DFT results

r2SCAN meta-GGA run on ZrSnTe3 (Fddd), temperature: 300 finished: lattice contribution to the thermal conductivity at 300 K, maximized over direction (Boltzmann equation, r2SCAN functional) = 1.47 W/mK, isotopically pure average lattice thermal conductivity at 300 K (r2SCAN, BTE) = 1.04 W/mK, 4ph scattering rate Γ_4ph normalised by the total rate for heat-carrying modes at 300 K (BTE with r2SCAN force constants) = 10.0 %, thermal-conductivity-weighted median phonon mean free path at 300 K from r2SCAN BTE calculations = 33.6 nm, κ_lat along the a axis at 300 K from the phonon Boltzmann equation in r2SCAN = 0.71 W/mK, κ_L along b at 300 K (r2SCAN, phonon BTE) = 1.47 W/mK
r2SCAN meta-GGA run on Sc₂WN₄ (No. 227), temperature: 300 finished: lattice contribution to the thermal conductivity at 300 K, maximized over direction (Boltzmann equation, r2SCAN functional) = 19.15 W/mK, isotopically pure average lattice thermal conductivity at 300 K (r2SCAN, BTE) = 19.25 W/mK, 4ph scattering rate Γ_4ph normalised by the total rate for heat-carrying modes at 300 K (BTE with r2SCAN force constants) = 3.5 %, thermal-conductivity-weighted median phonon mean free path at 300 K from r2SCAN BTE calculations = 143.6 nm, κ_lat along the a axis at 300 K from the phonon Boltzmann equation in r2SCAN = 19.15 W/mK, κ_L along b at 300 K (r2SCAN, phonon BTE) = 19.15 W/mK